{"formula": "Gd in place of Hf paired with a vacancy of O at the 180° domain wall on (100) in polar orthorhombic (Pca21) Hf0.5Zr0.5O2", "case": "with the tetragonal pattern reversed and the polar layers in register, cations ordered in planes that alternate along c, charge +1, defect at (0, 0, 0) and (0.25, -0.25, 0.25) of the non-polar parent's cell, 3-fold O site, one defect per 51 Å² of wall", "xc": "r²SCAN on r²SCAN+rVV10 geometries", "remark": "not checked against measurements; uncorrected for its images' field, which can attract the wall", "magnitude of the energy change of the defect from one domain to the other [eV]": 0.007}
{"formula": "La in place of Hf at the 180° domain wall on (010) in polar orthorhombic (Pca21) HfO2", "case": "with the tetragonal pattern kept and the polar layers in register, at -2% biaxial strain across the polar axis, charge -1, defect at (0, 0, 0) of the non-polar parent's cell, one defect per 52 Å² of wall", "xc": "r²SCAN on r²SCAN+rVV10 geometries", "remark": "not checked against measurements; uncorrected for its images' field, which can attract the wall", "magnitude of the energy change of the defect from one domain to the other [eV]": 0.000}